DFT results

The complex formed by substitutional S and substitutional Si in Ge (at the measured lattice, charge +1, spin 1/2, about Cs symmetry, nucleus: Ge with 4 Ge at 2.44 to 2.45 Å, 6.09 Å from the atom with the most spin, mean of 2 alike) was studied in r2SCAN on HSE06 geometries (remark: the isotropic part lacks core polarization), where its isotropic ⁷³Ge hyperfine coupling a equals -12.4 MHz and its axial ⁷³Ge hyperfine coupling b (A∥ = a + 2b) equals -1.19 MHz.